Simulation summary

Ag2Co5 (I4/mmm)
functional: PBEsol
wavenumber of the lowest-lying optical phonon at the Brillouin zone centre (negative if imaginary): 72.14 1/cm

Cs2ScInBr6 (R-3)
functional: PBEsol
wavenumber of the lowest-lying optical phonon at the Brillouin zone centre (negative if imaginary): 16.09 1/cm
direction-averaged optical dielectric constant: 4.069
polarization-averaged long-wavelength refractive index: 2.017

tetragonal NbSiC (P4/nmm)
functional: PET-MAD-S 1.6 (machine-learned potential)
wavenumber of the lowest-lying optical phonon at the Brillouin zone centre (negative if imaginary): 70.33 1/cm

rhombohedral Y2N (R-3m)
functional: r2SCAN
wavenumber of the lowest-lying optical phonon at the Brillouin zone centre (negative if imaginary): 135.2 1/cm

tetragonal Ag3IrAu2 (P4/mmm)
functional: PBEsol
wavenumber of the lowest-lying optical phonon at the Brillouin zone centre (negative if imaginary): 44.26 1/cm

orthorhombic Li4CuNI2 (Immm)
functional: PBEsol
wavenumber of the lowest-lying optical phonon at the Brillouin zone centre (negative if imaginary): 54.74 1/cm

Pd3Au (I4/mmm)
functional: optB88-vdW
wavenumber of the lowest-lying optical phonon at the Brillouin zone centre (negative if imaginary): 116.8 1/cm

ZrTaP (P-62m)
functional: PBEsol
wavenumber of the lowest-lying optical phonon at the Brillouin zone centre (negative if imaginary): 93.55 1/cm